When Ba2NiHfO6 in P-3m1 is calculated with r2SCAN+U, the density is 6.67 g/cm³ and the energy above competing phases is 168 meV/atom.

When 4Hc-TaSe2 in P6_3mc is calculated with r2SCAN+rVV10, the formation energy is -0.9 eV/atom.

When Ti2PSe2 in P6_3mc is calculated with DFT (r2SCAN) (remark: the magnetic order is undecided), the largest atomic moment is 0.19 μB, the magnetisation is 0.02 T, the size of the spin polarisation at Fermi level is 18 % and the lead of parallel spins over the best other order is 0.0 meV per magnetic atom.

We ran DFT (r2SCAN) on Zn8Ge3SiO16 in P-4m2 and found that its density is 5.99 g/cm³, its energy above competing phases is 59 meV/atom and its cohesive energy is 4.45 eV/atom.

We ran r2SCAN+D4 on a (001)-oriented LaSbSe4 surface in P2_1/m and found that its work function is 5.2 eV.

We ran DFT (r2SCAN) on Lu7HfW11SbO48 in P1 and found that its shear modulus is 20 GPa and its Young's modulus is 50 GPa.

When Hg4Ti6Ta4O25 in P-1 is calculated with r2SCAN+U, the density is 7.44 g/cm³ and the energy above competing phases is 41 meV/atom.

When Cu6Hg3Sb4S12 in R3 is calculated with hybrid DFT (HSE06), the volume is 22 Å³/atom.

When LaInTi2Sb2O12 in P312 is calculated with G0W0 from r2SCAN, before the exciton, the theoretical band gap by G0W0, before the exciton is 4.94 eV.

We ran SCAN on Cr2C6SbTe2 in P-6m2 and found that its net magnetic moment is 0.0 μB/atom.

We ran hybrid DFT (HSE06) on Al7Te8I5 in P1 and found that its theoretical least direct gap is 2.74 eV and its theoretical band gap with spin-orbit coupling is 2.57 eV.

We ran r2SCAN+rVV10 on D022 NbAl3 and found that its volume is 16 Å³/atom.

When a (112)-oriented FeGe2 surface in I4/mcm is calculated with DFT (r2SCAN), the surface energy is 1.2 J/m2.

When NaMgAl3TiSi2O12 in C2 is calculated with DFT (r2SCAN), the mean surface energy of the equilibrium shape is 0.63 J/m² and the share of the equilibrium shape on its main form of face is 72 %.

We ran r2SCAN+rVV10 on a (210)-oriented Ca3SbO surface in Pm-3m and found that its work function is 3.0 eV.

When a (111)-oriented KSbO3-type La3Ir3O11 surface is calculated with DFT (r2SCAN), the work function is 4.5 eV.